When Au substituting for Tl in YPdTl [P31m] (1 in 9) is calculated with r2SCAN+D3(BJ)-ATM, the substitution energy E_sub is -0.33 eV.
When the point defect Ge_Co in fluorite-type CoSi2 [Fm-3m, no. 225] (1 in 8) is calculated with MACE-MPA-0 (machine-learned potential), the substitution energy E_sub is 3.55 eV.
When the point defect Li_Zn (site 1 of 5) in Mg1 S1 Se5 Zn5 [Cm, no. 8] (1 in 15) is calculated with r2SCAN+D3(BJ) (remark: doubtful: it includes the strain energy of another functional's geometry), the substitution energy E_sub is 0.33 eV.
When the point defect Al_Sn (site 1 of 2) in Ge9 Si1 Sn2 [P3m1, no. 156] (1 in 8) is calculated with MACE-MPA-0 (machine-learned potential), the substitution energy E_sub is -0.15 eV.
We ran SevenNet-0+D3(BJ) (machine-learned potential) on the point defect Te_S (site 2 of 2) in B2 S4 Sr1 [P2/m, no. 10] (1 in 16) and found that its substitution energy E_sub is 1.63 eV.
When the point defect Cd_Zn in Ni1 Pd2 Zn1 [P4/mmm, no. 123] (1 in 8) is calculated with DFT (PBEsol), the substitution energy E_sub is 0.76 eV.
When Zn substituting for Ag in BaAgTeF [P4/nmm] (1 in 8) is calculated with r2SCAN meta-GGA, the substitution energy E_sub is 1.26 eV.
We ran HSE06 hybrid DFT on the point defect Ni_Pt in B1 La2 Pd4 Pt2 [I4/mmm, no. 139] (1 in 8) and found that its substitution energy E_sub is 1.45 eV.
We ran HSE06 hybrid DFT on the point defect Li_Mg (8-fold site) in Au3 Mg5 [P63/mcm, no. 193] (1 in 20) (remark: doubtful: it includes the strain energy of another functional's geometry) and found that its substitution energy E_sub is -0.06 eV.
When the point defect P_O (next to 2 Ta) in pyrochlore Ca2Ta2O7 (1 in 28) is calculated with DFT-LDA (remark: doubtful: it includes the strain energy of another functional's geometry), the substitution energy E_sub is 8.69 eV.
We ran HSE06 hybrid DFT on As substituting for In in delafossite AgInO2 [R-3m] (1 in 7) (remark: doubtful: it includes the strain energy of another functional's geometry) and found that its substitution energy E_sub is 2.53 eV.
We ran r2SCAN meta-GGA on the point defect Cd_Cu in As1 Cu1 K1 Na1 [P21/m, no. 11] (1 in 8) and found that its substitution energy E_sub is 0.75 eV.
We ran r2SCAN meta-GGA on the point defect Bi_Cu in Cu2 Hg1 Se4 Si1 [Pmn21, no. 31] (1 in 8) and found that its substitution energy E_sub is 2.18 eV.
We ran r2SCAN meta-GGA on Cl substituting for Te in Hg2STe [P-4m2] (1 in 8) and found that its substitution energy E_sub is -0.49 eV.
We ran PET-MAD-S 1.6 (machine-learned potential) on the point defect Ag_Zn in kesterite Cu2ZnGeS4 [I-4, no. 82] (1 in 4) and found that its substitution energy E_sub is 1.68 eV.
When the point defect B_N (site 4 of 4) in C2 N4 Nb5 W1 [P3m1, no. 156] (1 in 16) is calculated with r2SCAN meta-GGA, the substitution energy E_sub is 3.60 eV.
We ran DFT (PBEsol) on the point defect C_N (site 2 of 4) in ordered In0.75Ga0.25N [P3m1, no. 156] (1 in 16) (remark: doubtful: it includes the strain energy of another functional's geometry) and found that its substitution energy E_sub is 3.16 eV.
When the point defect Sb_Ti in δ′-Ti2N (1 in 20) is calculated with r2SCAN+D3(BJ)+SOC (remark: doubtful: it includes the strain energy of another functional's geometry), the substitution energy E_sub is 4.54 eV.
We ran r2SCAN+rVV10 on the point defect Sb_Si (site 4 of 4) in Ni3 Ru1 Si4 Ti4 [Pm, no. 6] (1 in 8) and found that its substitution energy E_sub is 1.14 eV.
We ran DFT (PBEsol) on Sn substituting for Ge (7-fold site) in Pt3Ge2 [Cmcm] (1 in 12) and found that its substitution energy E_sub is 0.23 eV.
When the point defect Ge_In (10-fold site) in Ba1 In9 Rh2 [P6/mmm, no. 191] (1 in 18) is calculated with r2SCAN+SOC (remark: doubtful: it includes the strain energy of another functional's geometry), the substitution energy E_sub is 0.77 eV.
When Pb substituting for In in InGa2AlP4 [Pm] (1 in 4) is calculated with r2SCAN meta-GGA, the substitution energy E_sub is 1.99 eV.
We ran MACE-MPA-0 (machine-learned potential) on the point defect Pb_Si in C1 Sc3 Si1 [Pm-3m, no. 221] (1 in 8) and found that its substitution energy E_sub is 0.04 eV.
We ran r2SCAN meta-GGA on Cu substituting for Rh in TaRh2Zn [I4/mmm] (1 in 16) and found that its substitution energy E_sub is 1.71 eV.